Compound	Symmetry	Functional	Remark	Result
bismuth sulfide (Bi2S3)	R-3m, No. 166	r2SCAN+rVV10	-	average net Bader charge per Bi atom 1.32 e; average net Bader charge per S atom -0.88 e
Ba6Pd2Cu	C2/m, No. 12	r2SCAN+rVV10	metallic, and in good metals electrons carry most of the heat	K/μ 2.19; longitudinal sound velocity 2.12 km/s; shear wave velocity 1.13 km/s; vm 1.26 km/s; Debye temperature (ΘD) 106 K; glass limit of κ_lat 0.19 W/(m·K)
ZrCu5Al7	Imm2, No. 44	r²SCAN	-	Cu–Al nearest-neighbor distance 2.46 Å; first-neighbor distance r(Cu–Cu) 2.51 Å; Zr–Al nearest-neighbor distance 2.93 Å
Ca3Mg2In2	Immm, No. 71	r²SCAN	-	Vzz at the Mg nucleus 1.96 ×10²¹ V/m²; quadrupole asymmetry parameter for magnesium 0.17; absolute value of eQV_zz/h at the magnesium nucleus 9.45 MHz; highest ν_NQR(Mg) 2.82 MHz; Vzz at the In nucleus 18.9 ×10²¹ V/m²; quadrupole asymmetry parameter for indium 0.34